DFT results

1. Sc2TiAlO (P4/mmm): r2SCAN formation energy from the elements -1.46 eV atom⁻¹
2. Ag3Ge5P6 (I-43m, #217): r2SCAN shear modulus μ 40.7 GPa, Young's modulus E 103 GPa, Poisson's ratio ν 0.27, density ρ 5.21 g/cm^3, bulk modulus −V(∂P/∂V) 73.4 GPa, universal elastic anisotropy (A_U) 0.54